Q: What does PBEsol with the coupling to phonons give for trigonal Mo2SrN2 (No. 164)?
A: The Sommerfeld coefficient γ is 4.28 mJ/(mol K²).

Q: What does GGA-PBEsol give for hexagonal Ir3CaB4 (No. 176)?
A: The formation energy is -0.4 eV per atom.

Q: What does r2SCAN+rVV10 with independent particles and HSE06's gap, at long wavelengths give for rhombohedral AgLiGe2Te3 (No. 160) (gap: HSE06, wavelength: 589, thickness: 500)?
A: The long-wave refractive index by independent particles is 4.91 and the long-wave birefringence by independent particles is 0.547.

Q: What does GGA-PBE give for orthorhombic Nb5S (No. 38)?
A: The density is 7.88 g/cm³, the energy above competing phases is 46 meV/atom, the cohesive energy is 6.64 eV/atom and the states at Fermi level is 1.04 per eV per atom.

Q: What does r2SCAN meta-GGA give for tetragonal Be2KP2 (No. 139)?
A: The calculated band gap is 0.0 eV.

Task: estimate the r2SCAN+rVV10 result for rhombohedral BiB3S6 (No. 146).
Answer: lowest optical vibration at Γ 66 cm⁻¹ and highest vibration at Γ, with the longitudinal shift 982 cm⁻¹

Q: What does HSE06 hybrid DFT give for trigonal CeLi2Br6 (No. 162)?
A: The calculated least direct gap is 2.64 eV.

Q: What does r2SCAN+rVV10 give for tetragonal dibromine oxide (Br2O) (No. 141)?
A: The formation energy is 0.3 eV per atom.

Q: What does r2SCAN+rVV10 give for monoclinic Cs3BN2 (No. 15)?
A: The calculated Kane energy of the transition across the least direct gap is 0.00 eV.

Task: estimate the PET-MAD, harmonic (on a structure that the potential relaxed and DFT didn't) result for tetragonal Zr2Ba3Te2S5 (No. 139).
Answer: lowest optical phonon at Γ (negative if imaginary) by a learned potential 30 cm⁻¹, highest phonon at Γ without the LO shift by a learned potential 366 cm⁻¹, lowest phonon among the waves that double the cell (negative if imaginary) by a learned potential -46 cm⁻¹, most imaginary phonon (negative, or 0 if there is none) by a learned potential -46 cm⁻¹ and top of the phonon spectrum by a learned potential 433 cm⁻¹

Q: What does HSE06 hybrid DFT give for orthorhombic PdK6Te2 (No. 71)?
A: The calculated least direct gap is 1.73 eV.

Q: What does r2SCAN meta-GGA give for monoclinic USr2N3Br (No. 14)?
A: The volume is 20 Å³ per atom.

Task: estimate the r2SCAN meta-GGA result for trigonal HfGa5Sm3O14 (No. 143) (remark: 4f moments left out).
Answer: net magnetic moment 0.0 μB per atom

Q: What does r2SCAN+rVV10 give for tetragonal Nb5TaTe4 (No. 123)?
A: The volume is 23 Å³ per atom.

Task: estimate the r2SCAN meta-GGA result for ZrCu2Be3 (P6/mmm).
Answer: formation energy -0.2 eV per atom

Q: What does r2SCAN meta-GGA give for PbMg(CO3)2 (R-3)?
A: The mean lattice thermal conductivity with one isotope of each element at 300 K by the Boltzmann equation in r2SCAN is 2.30 W/(m K) and the share of the heat-carrying phonons' scattering that is by four-phonon collisions at 300 K by the Boltzmann equation in r2SCAN is 26 %.